Relaxed structures from a DFT study of Cu at the Σ11 (113)[1-10] symmetric tilt grain boundary in bcc Mo

They can include metastable forms and reference structures, such as a clean host or a free molecule. Learned potentials proposed many of the starting structures, and made any amorphous part.

A bicrystal and its third vector (CuMo167), relaxed in r2SCAN:
168
Lattice="6.6838 7.3892 -0.0081 -6.6838 7.3892 -0.0081 0 -0.0296 27.1048" pbc="T T T"
Mo -1.113 4.399 0.204
Mo 3.343 4.398 0.21
Mo -5.567 7.187 0.17
Mo -1.115 7.187 0.162
Mo 3.343 7.176 0.168
Mo 1.115 11.789 0.204
Mo -1.116 1.756 0.41
Mo -3.341 9.148 0.384
Mo 1.118 9.145 0.402
Mo -3.341 6.434 1.475
Mo 1.114 6.433 1.467
Mo 5.572 6.433 1.475
Mo -3.341 3.722 1.68
Mo 1.114 3.721 1.671
Mo -1.112 11.11 1.671
Mo -5.569 8.524 2.284
Mo -1.113 8.524 2.292
Mo 3.343 8.527 2.284
Mo -1.114 5.726 2.753
Mo 3.343 5.725 2.762
Mo 1.115 13.115 2.753
Mo -1.113 3.087 3.095
Mo -3.341 10.474 3.08
Mo 1.114 10.476 3.087
Mo -3.341 7.801 3.657
Mo 1.114 7.803 3.658
Mo 5.571 7.803 3.658
Mo 1.115 5.058 4.148
Mo -1.114 12.448 4.148
Mo -3.341 5.061 4.155
Mo 1.116 2.419 4.578
Mo -1.115 9.808 4.578
Mo 3.343 9.809 4.574
Mo -5.57 7.101 5.09
Mo -1.112 7.101 5.082
Mo 3.343 7.104 5.082
Mo -1.113 4.419 5.553
Mo 3.343 4.416 5.563
Mo 1.115 11.808 5.553
Mo -1.113 1.753 6.005
Mo -3.341 9.14 5.995
Mo 1.115 9.142 5.997
Mo -3.341 6.444 6.504
Mo 1.115 6.445 6.484
Mo 5.571 6.445 6.492
Mo -3.341 3.76 6.981
Mo 1.115 3.753 6.976
Mo -1.113 11.142 6.976
Mo -5.567 8.458 7.45
Mo 3.343 8.459 7.446
Mo -1.115 8.458 7.458
Mo -1.117 5.761 7.947
Mo 3.343 5.758 7.941
Mo 1.119 13.15 7.947
Mo -1.117 3.093 8.394
Mo -3.341 10.471 8.4
Mo 1.119 10.482 8.386
Mo 1.109 7.806 8.846
Mo 5.577 7.806 8.846
Mo -3.341 7.808 8.856
Mo -3.341 5.094 9.378
Mo 1.115 5.08 9.353
Mo -1.113 12.469 9.353
Mo 1.117 2.451 9.821
Mo -1.115 9.84 9.821
Mo 3.343 9.859 9.797
Mo -5.557 7.085 10.285
Mo -1.125 7.085 10.277
Mo 3.343 7.093 10.253
Mo -1.104 4.432 10.893
Mo 3.343 4.412 10.889
Mo 1.106 11.821 10.893
Mo -1.121 1.787 11.176
Mo -3.341 9.138 11.23
Mo 1.123 9.176 11.168
Mo 1.136 6.357 11.581
Mo 5.55 6.357 11.589
Mo -3.341 6.37 11.667
Mo -3.341 3.804 12.3
Mo 1.112 3.782 12.312
Mo -1.109 11.171 12.312
Mo 3.343 8.448 12.441
Mo -5.596 8.436 12.462
Mo -1.085 8.436 12.47
Mo 1.135 7.626 13.702
Mo 5.551 7.626 13.702
Cu -3.341 7.785 13.693
Mo -3.341 10.436 13.746
Mo -1.121 3.002 13.765
Mo 1.124 10.392 13.757
Mo 3.343 5.635 13.986
Mo -1.215 5.698 14.057
Mo 1.217 13.087 14.057
Mo -5.572 8.288 14.984
Mo -1.11 8.288 14.992
Mo 3.343 8.326 15.02
Mo 1.113 3.639 15.212
Mo -1.111 11.028 15.212
Mo 3.343 11.018 15.22
Mo -3.341 6.222 15.701
Mo 1.116 6.217 15.81
Mo 5.57 6.217 15.818
Mo -3.341 8.988 16.229
Mo -1.118 1.632 16.315
Mo 1.12 9.021 16.307
Mo -1.116 4.279 16.615
Mo 3.343 4.264 16.647
Mo 1.118 11.668 16.615
Mo -5.562 6.938 17.193
Mo -1.119 6.938 17.185
Mo 3.343 6.938 17.205
Mo 1.113 2.292 17.669
Mo -1.11 9.681 17.669
Mo 3.343 9.691 17.697
Mo -3.341 4.932 18.119
Mo 1.115 4.933 18.112
Mo -1.113 12.322 18.112
Mo -3.341 7.64 18.575
Mo 1.11 7.638 18.607
Mo 5.576 7.638 18.607
Mo -1.115 2.936 19.101
Mo -3.341 10.319 19.057
Mo 1.117 10.326 19.093
Mo -1.116 5.607 19.523
Mo 3.343 5.606 19.541
Mo 1.118 12.996 19.523
Mo -5.567 8.301 20.011
Mo -1.115 8.301 20.019
Mo 3.343 8.299 20.027
Mo 1.116 3.601 20.499
Mo -1.114 10.99 20.499
Mo 3.343 10.996 20.511
Mo -3.341 6.284 20.984
Mo 1.112 6.286 20.983
Mo 5.574 6.286 20.991
Mo -1.113 1.597 21.475
Mo -3.341 8.985 21.455
Mo 1.115 8.986 21.467
Mo -1.113 4.267 21.925
Mo 3.343 4.264 21.927
Mo 1.115 11.657 21.925
Mo -5.569 6.939 22.387
Mo -1.113 6.939 22.379
Mo 3.343 6.94 22.394
Mo 1.117 2.271 22.891
Mo -1.115 9.661 22.891
Mo 3.343 9.661 22.896
Mo -3.341 4.901 23.348
Mo 1.115 4.895 23.339
Mo -1.113 12.284 23.339
Mo -3.341 7.65 23.776
Mo 1.113 7.653 23.791
Mo 5.572 7.653 23.791
Mo -1.113 2.933 24.431
Mo -3.341 10.32 24.413
Mo 1.115 10.322 24.423
Mo -1.113 5.576 24.724
Mo 3.343 5.575 24.729
Mo 1.114 12.965 24.724
Mo -5.568 8.386 25.123
Mo -1.114 8.386 25.131
Mo 3.343 8.388 25.139
Mo 1.114 3.575 25.851
Mo -1.113 10.965 25.851
Mo 3.343 10.966 25.852
Mo -3.341 6.314 26.001
Mo 1.115 6.314 25.99
Mo 5.571 6.314 25.998
